First-principles data

Task: estimate the r2SCAN+rVV10 result for a free-standing (010) film of 6 cation layers cut from monoclinic (P21/c) ZrO2 (with 1 × (O replaced by NH) on each face per 27 Å² cell) (remark: not checked against measurements).
Answer: effective co-ordination number of cation layer 1, counting inwards from each face and averaging the two 5.4, effective co-ordination number of cation layer 2, counting inwards from each face and averaging the two 6.5 and effective co-ordination number of cation layer 3, counting inwards from each face and averaging the two 6.6

Q: What does ωB97M-V//ωB97X-D3(BJ) give for the gas-phase reaction CBr2I2⁻ → CBr2I⁻ + I (remark: not checked against measurements)?
A: The D(0 K) is 1.13 eV.

Task: estimate the r²SCAN result for interfacial C at coincident Ir(111)/Ti(0001) (Γ = 1/1.02 atoms/nm², 16:13 interface supercell, twisted by 13.9°, Ti lattice strained 2.7% and 2.7%) (remark: not checked against measurements; an idealized interface, with no sites tried inside the Ti; the interface's composition is only metastable; a lower structure may exist; the conductor would break within itself first).
Answer: free-surface segregation energy from an interstitial site in bulk Ir (negative if bound) (solute on the Ti fracture surface) -3.48 eV

Q: What does scalar-relativistic Hartree-Fock give for an isolated pair of neutral Tc and Hf atoms (lowest electronic state found, head-on collision, by centre-of-mass energy) (remark: not checked against measurements; lacks spin-orbit coupling, which matters here)?
A: The minimum approach distance at an energy of 3 eV is 1.916 Å, the minimum approach distance at an energy of 10 eV is 1.622 Å, the minimum approach distance at an energy of 30 eV is 1.394 Å and the minimum approach distance at an energy of 100 eV is 1.152 Å.

Task: estimate the r2SCAN-D4//ωB97X-D3(BJ) result for the gas-phase dissociative electron attachment e⁻ + SiMe2F(NHSiMe3) → SiMeF(NHSiMe3)⁻ + CH3 (remark: not checked against measurements).
Answer: thermodynamic threshold (T = 0 K) 2.61 eV

Task: estimate the optB88-vdW//rev-vdW-DF2 result for the reaction Al(CH3CH(CH2)CH3)Cl* → AlCl* + CH3CH(CH2)CH3* on Al/Rh-terminated RhAl(110) (remark: this method puts whole depositions too far uphill).
Answer: reaction energy at infinite separation of the adsorbed species 0.11 eV

Q: What does B3LYP-D4/C-PCM give for Ge(SiH3)(OH)2–SiH3 in an aqueous environment (reactant state, dash marks the bond to be attacked)?
A: The Ge–Si distance to the leaving group is 2.409 Å.

Task: estimate the binary-encounter-Bethe (BEB) theory on Hartree-Fock orbitals with an ωB97M-V threshold result for gaseous FeF3 (name: iron trifluoride) (remark: not checked against measurements; Hartree-Fock's electronic state may differ from DFT's).
Answer: total electron-impact ionization cross section at the peak 5.69 Å² and E(σ_max) for electron-impact ionization 125 eV

Task: estimate the DD-PBE0 result for an O vacancy holding one H in amorphous Ga-Zn oxide (Ga:Zn = 2:1) (averaged across sites) (remark: a learned potential made the glass; not checked against measurements).
Answer: lowest E_b, metal-bound H → OH, single hop, charge +1 1.46 eV and lowest elementary-step migration energy of metal-bound H to another metal, charge +1 1.91 eV

Task: estimate the RPBE//PBE0-D3(BJ) result for the gas-phase reaction cyclo[C(CH(CH3)2)CH2CH2C(CH3)CHCH] → cyclo[C(CH(CH3)2)CHCH2C(CH2)CHCH] + H2 (remark: not checked against measurements).
Answer: ΔH_rxn at 298 K 92.3 kJ mol⁻¹

Task: estimate the PBEsol result for t-phase ZrO2 (space group P42/nmc) with 6.25 cation% Sc and 6.25 cation% Nb (fully relaxed Zr28Sc2Nb2O64 supercell, one special quasi-random structure) (remark: not checked against measurements).
Answer: mean high-frequency relative permittivity 5.63

Task: estimate the r²SCAN result for Si-vacancy-assisted migration of Si-site P in fluorite-type cobalt disilicide [Fm-3m] (path: the lowest for long-range travel) (remark: not checked against measurements).
Answer: migration barrier 2.30 eV, activation volume for migration (positive when the barrier increases with pressure) 3.4 Å^3, dE_m/dε for in-plane biaxial strain, (001) plane (ε > 0 in tension, min. over orientations) -213 meV/%, rate of change of the diffusion barrier with equibiaxial tensile strain in the (001) plane, highest value over orientations 57 meV/%, smallest signed change in migration barrier per unit tensile strain over all orientations, uniaxial stress along [100] -67 meV/% and maximum strain derivative of the migration barrier over orientations, uniaxial stress along [100] (tensile strain positive) 102 meV/%

Task: estimate the r²SCAN result for the 16 non-hydroxyl O atoms (those within 4 Å of the defect) at interstitial H (charge +1; as a hydroxyl; nearest metals Ga at 2.4 Å, Zn at 2.5 Å, Zn at 2.5 Å, Zn at 2.6 Å and Zn at 2.8 Å) in amorphous GaZnO_x (Ga/Zn = 1/2) (remark: not checked against measurements; a learned potential made the glass; includes a lasting rearrangement of the glass; without the cell's charged background, about 0.2 eV higher per unit of positive charge).
Answer: mean O 1s ΔBE (initial state, same atoms, defective minus defect-free) 0.11 eV

Q: What does PBEsol on r2SCAN geometries give for Sb_i in amorphous Al2O3 (E_F − E_VBM = E_g/2) (remark: not checked against measurements; a learned potential made the glass)?
A: The most stable charge state is 1 e.

Task: estimate the r2SCAN ΔSCF on r2SCAN+rVV10 geometries result for an O atom (bonded to C, and to Si of the surface) of intact adsorbed acetone on clean (010)-oriented NiSi surface (Pnma convention, b shorter than a and c) (adsorbed at a surface density of 0.89 × 10¹⁴ per cm²) (remark: not checked against measurements; the thin slab distorts; the surface is metastable, as it has a lower form).
Answer: core-level O 1s binding-energy shift (relative to O bonded to C in gaseous acetone, after adding the adsorbate-free surface's work function) -2.15 eV, initial-state part of the O 1s shift (relative to O bonded to C in gaseous acetone, after adding the adsorbate-free surface's work function) 1.01 eV and final-state (screening) part of the O 1s shift (relative to O bonded to C in gaseous acetone, after adding the adsorbate-free surface's work function) -3.16 eV

Q: What does PBEsol ΔSCF on r2SCAN+rVV10 geometries give for an S atom (bonded to H and C, and to Hf of the surface) of intact adsorbed EtSH on fluorinated m-HfO2(-111) at a coverage of 18.3 F atoms nm⁻² (adsorbed at a surface density of 0.76 × 10¹⁴ per cm²) (remark: its lab check passed, but had no case like this; the surface is metastable, as it has a lower form; a bond of the surface opens)?
A: The S 2p3/2 BE (vs. E_vac of the adsorbate-free surface, one-point calibration to experiment) is 169.78 eV.

Q: What does ωB97X-D3(BJ) give for the oxidative addition Pt(CH3)2(CO)(g) + SiH4(g) → PtH(SiH3)(CH3)2(CO)(g) (remark: the bond is only partly broken in the product)?
A: The change in entropy from reactants to products at 298 K and 1 bar is -142.2 J/(mol K) and the zero-point vibrational energy contribution to the heat of reaction is 10.4 kJ mol⁻¹.

Q: What does HSE06 on r2SCAN geometries give for a Ga atom (bonded to 4 O at 1.85 to 1.97 Å) (the higher in coupling of 2 such) in amorphous GaZnO_x (Ga/Zn = 5/1) (defect-free, melt-quenched sample 2) (remark: such values missed their lab check; a learned potential made the glass)?
A: The ⁷¹Ga NMR quadrupolar coupling parameter C_Q is 22.9 MHz.

Q: What does harmonic transition-state theory on r2SCAN+rVV10//rev-vdW-DF2 give for scission of surface-bound CH3C(CH)N into surface-bound CH3CN and CH on W(110) (remark: the same calculation in rev-vdW-DF2 missed its lab check on barriers)?
A: The log₁₀ of the forward rate constant k_f (s⁻¹) at 200 °C is 8.1, the log₁₀ of the forward rate constant k_f (s⁻¹) at 300 °C is 9.0, the log₁₀ of the forward rate constant k_f (s⁻¹) at 400 °C is 9.6 and the log10 k_b (s⁻¹ per site, unit coverages) at 300 °C is -3.0.

Task: estimate the optB88-vdW on rev-vdW-DF2 geometries result for an ordered monolayer of the thiol C11H24S (R-SH → RS* + ½ H2, R = undecyl) on clean molybdenum (110) surface (grafting density 4.77 molecules/nm², 1 per simulation cell) (remark: this kind of calculation missed its lab check; such changes were mostly too negative; noisy by about 0.05 eV).
Answer: coating-induced work function change -2.09 eV

Task: estimate the transition-state theory on r2SCAN on r2SCAN+rVV10 geometries result for one NH3 molecule in a-C:H (36 at.% H, C96H54) (remark: not checked against measurements; the glass is a bond-switching model; may hold only below about 10^4 Pa; for the intact gas, which may also react with the glass; uncertain by an order of magnitude or more; a real film may be far more permeable).
Answer: decadic logarithm of the gas permeability coefficient in mol/(m s Pa), low-concentration limit, 25 °C, median of 5 model cells -47.7

Q: What does optB88-vdW//rev-vdW-DF2 give for the reaction Ru(C2H5)Cp(CO)2(g) → Ru(s) + 3/2 C2H4(g) + 2 C2H2(g) + 2 CO(g) (remark: this method missed its lab check, putting depositions too far uphill)?
A: The E_elec(products) − E_elec(reactants) is 6.65 eV, the ΔG_rxn (200 °C, each gas at 1 bar) is 2.88 eV, the ΔG_rxn (300 °C, each gas at 1 bar) is 2.17 eV and the ΔG_rxn (400 °C, each gas at 1 bar) is 1.47 eV.

Q: What does PBEsol on rescaled r2SCAN geometries give for Cl(i) in copper dialuminide [I4/mcm] (preferred site, Cl with 4 Al nearest neighbors, HCl as Cl source and H2 as by-product) (remark: not checked against measurements)?
A: The solution energy E_sol excluding zero-point energy is 2.10 eV and the heat of solution with the ZPE correction calculated in r2SCAN is 2.10 eV.

Task: estimate the ωB97X-D3(BJ) result for gaseous VO(OMe)3⁻ (doublet, anion of: trimethoxooxovanadium).
Answer: shortest distance from the central vanadium atom to a ligand oxygen atom 1.605 Å, center-to-ligand d_max(V–O) 1.880 Å, smallest O–V–O valence angle 98 degrees and largest O–V–O bond angle 118 degrees

Task: estimate the r²SCAN result for copper [Fm-3m] (relaxed [111] tensile loading at a fixed hydrostatic pressure of 8 GPa, with the pressurized crystal as the stress and strain reference) (remark: past the first instability in r2SCAN).
Answer: transverse strain along [1-10] at 12.5% tensile strain -2.3 %, transverse strain along [1-10] at 15% tensile strain -2.6 %, transverse strain along [1-10] at 17.5% tensile strain -2.8 %, transverse strain along [1-10] at 20% tensile strain -3.0 %, transverse strain along [1-10] at 22.5% tensile strain -3.2 % and transverse strain along [1-10] at 25% tensile strain -3.4 %

Q: What does LDA give for w-GaN:Dy with Dy at 33.3% of cation sites (fully relaxed Ga32Dy16N48 supercell, one special quasi-random structure) (remark: not checked against measurements)?
A: The piezoelectrically stiffened longitudinal sound velocity along the c axis is 5.78 km/s.

Q: What does DD-PBE0 on r2SCAN geometries give for Mo_i in amorphous GeSe2 (charge state q = 0, lowest-energy site per supercell, averaged over supercells) (remark: not checked against measurements; a learned potential made the glass; the guest binds to a flaw of the glass in some cells; the glass settled further in some cells)?
A: The E_sol vs. isolated Mo atom is -5.58 eV.

Task: estimate the HSE06 ΔSCF result for a Si atom (bonded to 3 O at 1.61 to 1.66 Å and 1 Si at 2.51 Å; 1.2 Å from the defect's centre; 2.4 Å into the amorphous SiO2 from the Si/SiO2 interface at the channel's upper face) at an O vacancy (charge 0; 2.2 Å into the amorphous SiO2 from the Si/SiO2 interface at the channel's upper face) in a stack of HfO2/SiO2/(001) Si heterostructure (remark: atoms' shifts narrowly missed their lab check; one small model of the interface; the frozen core made Si's shifts 12% too large in test molecules).
Answer: Si 2p chemical shift relative to the same atom in the absence of the defect -0.67 eV

Task: estimate the ωB97M-V/SMD//B3LYP-D4 with no outer waters result for the aqueous conversion of [WO2(C6H4NO2)(OH)(H2O)] (distorted octahedral, singlet, ligand bound by 1 carboxyl O and 1 ring N) to [WO2(C6H4NO2)(OH)] (trigonal bipyramidal, singlet, ligand bound by 1 carboxyl O and 1 ring N) (balanced by liquid water; ligand, in any protonation state: picolinate) (remark: not checked against measurements).
Answer: standard Gibbs energy change (ΔG°, 25 °C) 20.5 kJ mol⁻¹

Q: What does PBE0-D3(BJ)//ωB97X-D3(BJ) give for gaseous Zn(CF3)2 (name: bis(trifluoromethyl)zinc)?
A: The vertical ionization potential is 10.91 eV.

Task: estimate the harmonic transition-state theory on rev-vdW-DF2 result for the dissociation of adsorbed AlH(CH3)2Cl into adsorbed Al(CH3)2Cl and H on the Al/Ir-terminated IrAl(110) surface (remark: this method missed its lab check on barriers; a bond is so stretched that an adsorbate may be little more than its pieces).
Answer: log₁₀ of the forward rate constant k_f (s⁻¹) at 200 °C 12.4, log₁₀ of the forward rate constant k_f (s⁻¹) at 300 °C 12.6 and log₁₀ of the forward rate constant k_f (s⁻¹) at 400 °C 12.7

Q: What does r2SCAN ΔSCF give for a Ga atom (neighbours O at 1.80, 1.85, 1.87 and 1.99 Å; nearest metal Zn at 2.86 Å; 2.53 Å from the defect) at an O vacancy (charge +2; the missing O was bonded to 1 In, 1 Ga and 1 Zn; nearest metals In at 1.8 Å, Zn at 2.1 Å, Ga at 2.5 Å, Zn at 2.8 Å and Zn at 3.1 Å) in amorphous InGaZnO4 with a low mass density of 5.24 g cm⁻³ (remark: not checked against measurements; a learned potential made the glass; includes a lasting rearrangement of the glass; without the cell's charged background, about 0.2 eV higher per unit of positive charge)?
A: The Ga 2p chemical shift in binding energy, referenced to the average of all Ga sites in the defect-free film is 0.48 eV.